First-principles data

Calculations on K₂BiIO₆ [Fm3̄m] with PBE yield a theoretical density of 5.55 g/cc, a decomposition energy (negative if stable) of 24 meV/atom and a cohesive energy E_c of 3.45 eV/atom. With r2SCAN, we obtain for RbGdPt₆B₂ [P6/mmm] an incompressibility of 50 GPa. With HSE06, we obtain for NaTlS₂ [P6₃/mmc] a calculated minimum direct band gap of 1.54 eV. Calculations on Cs₂NaSbF₆ [Fm3̄m] with HSE06 yield a calculated minimum direct band gap of 5.71 eV. With r2SCAN+rVV10, we obtain for CuMg₄O₅ [C2/m] an enthalpy of formation of -2.55 eV/atom. With HSE06, we obtain for LiLuO2 [P3m1] a calculated minimum direct band gap of 5.85 eV and a theoretical density of 7.11 g/cc. With r2SCAN, we obtain for HfCo₅ [P6₃mc] an enthalpy of formation of -0.13 eV/atom. Calculations on Na₃La₃SnGe₂ [P6̄2m] with r2SCAN yield an elastic shear modulus of 30 GPa and a modulus of elasticity of 73 GPa.